{"formula": "chalcopyrite cadmium silicon diarsenide", "xc": "rVV10", "formation energy from the elements [eV/atom]": -0.09, "lab value": "formation enthalpy = -74.5 kJ/mol"}
{"formula": "Ag₈SiS₆", "sg": "#33", "xc": "vdW-DF2", "remark": "it relaxed far from the starting structure", "formation energy from the elements [eV/atom]": -0.27}